Calculated properties

We ran HSE06@PBE on a sheet of Sb₂SeTe₂ (strained +1.6% along both in-plane axes) and found that its calculated E_gap is 1.1 eV. We ran PET-OMat-S (machine-learned potential) on Cd₄SeTe₃ [P4/mmm] and found that its elastic stiffness constant C44 is 18.67 GPa, its Poisson's ratio from the Hill-averaged bulk and shear moduli is 0.291, its polycrystalline longitudinal sound velocity is 3.324 km/s, its speed of sound (shear waves, polycrystal) is 1.805 km/s and its Debye characteristic temperature from elastic data is 198.3 K.